[HSE06@PBE] LiNbO₂S (space group Cc), +2.25% biaxial strain in (001), no Poisson relaxation: calculated bandgap = 1.85 eV
[vdW-DF-cx] CdHgSSe (space group R3m), biaxially strained by -3% in the (0001) plane: calculated bandgap = 0.00 eV
[PBE+SOC] germanium: calculated bandgap = 0.00 eV
[HSE06] Ba₃O₇Pb₂ (space group I4/mmm): calculated bandgap = 1.21 eV
[PBE] AlNi₂Sb (space group P4mm), biaxially strained by +1.5% in the (100) plane: calculated bandgap = 0.00 eV
[HSEsol] AlN₃Sc₂ (space group P3̄m1): calculated bandgap = 1.40 eV
[LDA] CsF₃Hf (space group Pm3̄m): calculated bandgap = 0.00 eV
[LDA] gallium nitride (space group P6₃/mmc), under 2 GPa: calculated bandgap = 1.31 eV [experiment: GaN (wurtzite, P63mc) at ambient pressure: band gap = 3.45 eV (298 K)]
[GW (G0W0 from LDA)] HSeY (space group P6̄m2), +1.5% biaxial strain in (0001), no Poisson relaxation: calculated bandgap = 2.16 eV
[PBE] AgBrClNa (space group R3m): calculated bandgap = 2.21 eV
[r²SCAN+D3(BJ)-ATM] TiPtS2Se2 (space group P2/m), on the lattice of HfPtS2Se2: calculated bandgap = 0.45 eV
[rSCAN] Si₄TiZr (space group F222): calculated bandgap = 0.00 eV
[PBE] Al₄GeO₈ (space group C2/m), fixed Ga₄GeO₈ cell: calculated bandgap = 3.12 eV
[PBE] CGe₂PbSi₂ (space group P3m1), fixed HfSi₂CGe₂ cell: calculated bandgap = 0.00 eV
[PW91] CHfMoN (space group P6̄), under 8 GPa: calculated bandgap = 0.00 eV
[rev-vdW-DF2] magnesium chloride (space group R3̄m), fixed FeCl₂ cell: calculated bandgap = 5.94 eV [experiment: unstrained MgCl2 (R-3m): band gap = 9.2 eV]